First-principles data

* Zn4P2S (P4/mmm, #123): DFT-r2SCAN (remark: doubtful: it includes the strain energy of another functional's geometry) E_f -0.04 eV per atom
* ordered Sn0.5Si0.5O2 (Cc, #9): MACE-MPA-0 (machine-learned potential) E_f -2.21 eV per atom
* Ti2Nb3VN6 (Cm, #8): WC (remark: doubtful: it includes the strain energy of another functional's geometry) E_f -1.64 eV per atom
* HfRuN2 (P-6m2, #187): DFT-PBE E_f -0.16 eV per atom
* Li4AgF5 (C2/m, #12): DFT-PBE E_f -2.63 eV per atom
* VWSe2S2 (P3m1, #156): rev-vdW-DF2 E_f -0.68 eV per atom
* Ge2Sc2SeTe4 (Cm, #8): r2SCAN+rVV10 E_f -0.84 eV per atom
* Al2NP (Amm2, #38): r2SCAN+D3(BJ) E_f -0.42 eV per atom
* CsMnPO4 (Pnma): PBE+U E_f -2.60 eV per atom
* NaNdBiI (P4/mmm, #123): DFT-PBE (remark: doubtful: the run may have ended in a false, metastable or unconverged electronic or spin state) E_f -0.90 eV per atom
* VFe3N (Pm-3m, #221): revPBE (remark: doubtful: it includes the strain energy of another functional's geometry) E_f -0.07 eV per atom
* Mg6Zn2PN (P4/mmm): PET-OMat-S (machine-learned potential) E_f -0.12 eV per atom
* MgSnO3 (R32): DFT-PBE E_f -2.06 eV per atom
* In7P5As2 (R3m, #160): MACE-MPA-0 (machine-learned potential) E_f -0.23 eV per atom
* Bi2As4SeTe8 (Cm, #8): r2SCAN+D3(BJ) E_f -0.08 eV per atom
* ordered Ge0.25Si0.75O2 (P3m1, #156): DFT-r2SCAN E_f -2.68 eV per atom